Computed values

Q: What does hybrid DFT (HSE06) give for KNaTl₂O₂ (No. 8)?
A: The transverse acoustic velocity vT in polycrystalline form is 1.351 km/s and the θD from elastic constants is 158.4 K.

Task: estimate the DFT (PBEsol) result for Fe₆BGe₂ (No. 189).
Answer: transverse acoustic velocity vT in polycrystalline form 3.281 km/s and θD from elastic constants 491.3 K